AM05 gives antifluorite dipotassium hexachlororhenate (remark: not the ground state) a maximum spin magnetic moment on a single atom of 2.317 Bohr magnetons. Measurements on it find an ordered moment of 2.7 μB (for Re, neutron diffraction).
HSE06@PBE predicts that the S1 Se1 Te1 Zn3 (0 1 0) surface [Cm] (4.1 Å film) has a computed smallest valence-to-conduction band gap at the same k-point of 3.482 eV.
HSE gives a 2D sheet of scandium sesquitelluride [R-3m] (1 layer) an electron affinity χ of 4.50 eV.
GGA-PBE predicts that the Ga1 In1 Te5 (1 0 0) surface [I-4] (11.9 Å film) has an electron affinity χ of 3.85 eV.